Simulation summary

According to PBEsol on HSE06 geometries, Ge on N's site in wurtzite GaN [P63mc] (charge +1, spin 1, about C3v symmetry, nucleus: Ga with 4 N at 1.94 to 1.96 Å, 3.75 Å from the atom with the most spin, mean of 3 alike) (remark: the isotropic part lacks core polarization) has a Fermi contact term for ⁶⁹Ga of -8.07 MHz and an axial hyperfine coupling constant b of ⁶⁹Ga (with A∥ = a + 2b) of 0.27 MHz.